LAK on r²SCAN geometries gives InAlP2 (P-4m2) with 3.12% of the P sites occupied by C (6.8×10²⁰ cm⁻³) (ordered alloy, periodic array of neutral dopants, at the undoped r2SCAN lattice, no spin-orbit coupling) (remark: not checked against measurements) a ΔE_V on doping (host-core aligned) of 0.063 eV, a VBM spectral weight of 99 %, a C share of the VB edge of 2.9 %, a doping-induced conduction band edge shift (aligned at the host cores) of 0.053 eV, a remaining spectral weight at the bottom of the conduction band of 99 % and a C character of the CBM of 1.0 %.
transition-state theory with Eckart tunneling on ωB97M-V//ωB97X-D3(BJ) predicts that the gas-phase silylation Sn(CH3)4 + Si2H6 → Sn(SiH3)(CH3)3 + SiH3CH3 (remark: not checked against measurements) has a log₁₀ reaction probability per collision (100 °C, high-pressure limit) of -44.3, a log₁₀ reaction probability per collision (200 °C, high-pressure limit) of -36.1, a log₁₀ reaction probability per collision (300 °C, high-pressure limit) of -30.7 and a log₁₀ reaction probability per collision (400 °C, high-pressure limit) of -26.9.
optB88-vdW on rev-vdW-DF2 geometries gives an ordered monolayer of the carboxylic acid C12H24O3 (R-COOH → RCOO* + ½ H2, R = 11-hydroxyundecyl) on clean Rh(111) (4.02 molecules per nm², 1 per cell) (remark: this kind of calculation missed its lab check; such changes were mostly too negative; noisy by about 0.05 eV) a work function shift relative to the uncoated surface of -1.89 eV.
PBE0-D3(BJ)/SMD//B3LYP-D4 gives aqueous Si-O scission with HF as the etching species (Si(OH)F2-OSiH3 cluster for SiO2) (1 further explicit water, etchant at 1 mol/L, associative path) (remark: this method missed its lab check; a structure keeps a stray imaginary mode) a free energy of the Si–O bond-breaking transition state TS4 relative to the isolated reactants at 25 °C of 32.9 kJ mol⁻¹.
binary-encounter-Bethe (BEB) theory on G0W0 levels//ωB97X-D3(BJ) predicts that gaseous MoO2(NH2)(iPr-amd) (name: amido(N,N'-diisopropylacetamidinato)dioxomolybdenum) (remark: not checked against measurements) has a σ_max (total electron-impact ionization) of 37.8 Å² and an electron energy at which the ionization cross section peaks of 78 eV.
CCSD(T)//ωB97X-D3(BJ) predicts that gas-phase CH3CH2I activation by IrH(CO)3 through oxidative addition to yield IrH(C2H5)I(CO)3 (remark: the same calculation in ωB97M-V missed its lab check on transition metals' reaction enthalpies) has a reaction enthalpy ΔH_r (298 K) of -123.9 kJ mol⁻¹.
TASK on r²SCAN geometries predicts that BP (space group F-43m) doped with 6.7×10²⁰ cm⁻³ Ge occupying 1.56% of the P sublattice (periodic array of neutral dopants, at the undoped r2SCAN lattice, no spin-orbit coupling) (remark: not checked against measurements) has an energy of the VBM above the Fermi level for the undoped host at the same hole concentration, assuming rigid bands of 0.260 eV and a density of states at the Fermi energy for a rigid-band model of the pristine host with equal hole density of 4e+21 per eV per cm³.
r²SCAN ΔSCF on r²SCAN+rVV10 geometries gives a C atom (bonded to 3 H and C; one of 2 alike) of intact adsorbed iPrOH on hydroxylated (-111) facet of m-HfO2 bearing 2.3 terminal and 2.3 bridging OH groups plus 2.3 adsorbed H2O per nm² (coverage 0.76 per nm²) (remark: its lab check passed, but had no case like this) an E_B(C 1s) (adsorbate-free surface E_vac = 0, calibrated to one experimental line) of 290.22 eV.
DFT-HSE06 predicts that a Ni atom occupying a Hf lattice site (Ni_Hf) in tetragonal HfSiO4 [#141] (in its lowest form at each charge) (remark: not checked against measurements) has a relaxation volume of the defect with charge 0 of 2.3 Å3.
DFT-r2SCAN gives thallium-doped diamond (Fd-3m, 1.56% of C sites substituted, 2.8×10²¹ cm⁻³) (periodic array of neutral dopants, at the undoped r2SCAN lattice, site symmetry -43m) (remark: not checked against measurements) an average distance from Tl to its nearest neighbors of 1.923 Å, a Tl off-center displacement of 0.00 Å, a net magnetic moment per dopant of 0.99 Bohr magnetons and a mean radius R_1 of the replaced atom's first coordination shell in the dopant-free host of 1.541 Å.
DFT-r2SCAN gives the Ca–N complex (Ca_Zr–N_O) in monoclinic ZrO2 [#14] (charge +3, at a 3-fold site of O, C1 symmetry) (remark: the structure may be metastable in r2SCAN) an average N–O bond length over 2 bonds to the defect N of 1.263 Å and a net integrated spin magnetization of 0 Bohr magnetons.
transition-state theory on r²SCAN+rVV10 predicts that a single Bi adatom on Si(100)-(2×1), with one Cl on each dimer atom (remark: this method missed its lab check on barriers; the adatom is metastable, as it's lower once it enters or rearranges the surface; the prefactor is assumed, and may be tenfold off; only a scale, as the barrier is under 3 kT) has a hopping rate per path in the second easiest direction at 25 °C of 5.1e+10 s⁻¹, a hopping rate per path in the second easiest direction at 100 °C of 7.6e+10 s⁻¹, a hopping rate per path in the second easiest direction at 250 °C of 1.2e+11 s⁻¹ and a hopping rate per path in the second easiest direction at 400 °C of 1.5e+11 s⁻¹.